DFT results

| Formula | System | Functional | Remark | Length of the new Hf-O bond in the product [Å] |
|---|---|---|---|---|
| α-cristobalite SiO2(101) with single silanols (one OH per surface Si) at 4.9 per nm² | reaction Zn-O-H* + HfCl4 → Zn-O-HfCl3* + HCl (next cycle's ligand exchange; following O-H* + ZnMe2 → O-ZnMe* + CH4 and then O-ZnMe* + H2O → O-Zn(OH)* + CH4; the grafted Zn is bonded to one O and one OH of the surface), A = 1.63 nm² per surface cell | r2SCAN+rVV10 | - | 1.84 |
| amorphous Ta2O5 with 4.7 OH per 100 Å² of surface | reaction O-H* + HfCp(OMe)3 → O-Hf(OMe)3* + CpH (HfCp(OMe)3 = (cyclopentadienyl)trimethoxohafnium), A = 1.27 nm² per cell | r2SCAN+rVV10 | one patch of a glass that a learned potential made; the slab has a lower form | 1.96 |